First-principles data

PBEsol (partly with r2SCAN force constants) + T-matrix and Boltzmann transport gives Al_i in argutite (GeO2) (charge +3, no free-carrier scattering, 1e20 defects/cm³, averaged over directions) (remark: the same calculation in r2SCAN missed its lab check on dopants that give free carriers; the defect's scattering is probably a little low) a lattice thermal conductivity at 300 K (with only the defect's force-constant change, as if it had no mass) of 27.6 W/(m K).
hybrid DFT (HSE06) predicts that a Si vacancy near the interface of SiO2 on Si(001) (model 3) (4.9 Å into the Si from interface 1, at a site bonded to 4 Si) (remark: one site in one model; one charge is only metastable; this method missed its lab check) has a vertical level above valence band of Si (charge +2 to +1) of -0.08 eV, a relaxation energy after the vertical transition (charge +2 to +1) of 0.16 eV, a vertical level above valence band of Si (charge +1 to +2) of -0.29 eV, a relaxation energy after the vertical transition (charge +1 to +2) of 0.05 eV and a mass-weighted displacement ΔQ between the charge states (+2/+1) of 1.8 amu^½ Å.
DFT (r2SCAN) gives Pt_i in wurtzite GaN (No. 186) (charge +4) a Bader charge of N (one atom 2.1 Å from the defect's centre) of -1.35 e, a Bader charge of N (mean over 4 atoms 2.2 Å from the defect's centre) of -1.46 e, a Bader charge of N (one atom 2.4 Å from the defect's centre) of -1.50 e, a Bader charge of Ga (mean over 3 atoms 2.4 Å from the defect's centre) of 1.60 e, a Bader charge of Ga (mean over 2 atoms 2.8 Å from the defect's centre) of 1.62 e and a Bader charge of Ga (one atom 2.9 Å from the defect's centre) of 1.62 e.
DFT (r2SCAN) predicts that an O atom (bonded to 2 In and 2 Zn at 1.89 to 2.18 Å) in amorphous In-Zn oxide (In:Zn = 2:1) (defect-free, quenched sample 5) (remark: such values missed their lab check; a learned potential made the glass; the sign means little, as η is near 1) has a quadrupole coupling C_Q of ¹⁷O of 1.80 MHz and a field-gradient asymmetry η of 0.96.
LDA on r2SCAN+rVV10 geometries predicts that a shorted capacitor of tetragonal (P4mm) PbTiO3 (001) between Al(001) electrodes (16 cation planes thick, ending in TiO2 below and PbO above, fcc Al strained to fit the film, abrupt single-domain model, at the bottom electrode) (remark: the same calculation in r2SCAN+rVV10 missed its lab check; carriers spilled into the film in r2SCAN+rVV10, so barriers and fields reflect a pinned band edge, not the interface; an electrode reconstructed; sensitive to the k-mesh; includes any change in the interface's bonding) has a change in the electron barrier on polarization switching (pointing away from the electrode minus toward it) of 0.36 eV.
r2SCAN-D4/SMD//B3LYP-D4 predicts that the GeH(SiH3)(OH)-SiH3 + H2SO5 reaction in water (Ge–Si bond oxidation, cluster model of SiGe) (3 further explicit waters, etchant at 1 mol/L, its parts already together, one-step oxidation) (remark: this method missed its lab check; ωB97M-V's barriers for Ge and SiGe are far above those from measured etch rates) has a Gibbs energy barrier at 25 °C (largest rise from the reactants or any minimum reached first) of 55.1 kJ/mol and a log10 of the Eyring rate per bond in s⁻¹ (25 °C, 1 mol/L of preassociated etchant) of 3.1.
ωB97M-V/SMD//B3LYP-D4 gives the second intermediate in the aqueous oxidation of the Si-Si bond of Si(SiH3)3-SiH3 (a cluster model of silicon) by H2O2 with HF (3 further explicit waters, etchant at 1 mol/L, its parts already together, multistep oxidation; at this point: with the bond broken and nothing in its place) a Si-Si Wiberg bond order (bond to the leaving group) of 0.14, an intrinsic atomic orbital charge on the central Si of -0.52 e and an intrinsic atomic orbital charge on the leaving Si of 1.04 e.
DFT (r2SCAN) predicts that one additional N atom incorporated in an amorphous Ru50Ta50 matrix (in one cell, at the most stable site, with nearby atoms Ta 2.06, Ta 2.07, Ta 2.10, Ta 2.16, Ta 2.19 Å away) (remark: a most stable site has a host atom moved to another place, and a lower one may have been missed; a learned potential made the glass) has a Bader charge of N of -1.69 e, a rough partial volume of N of 4.7 Å³ and a largest displacement of a host atom (one of Ta) of 2.78 Å.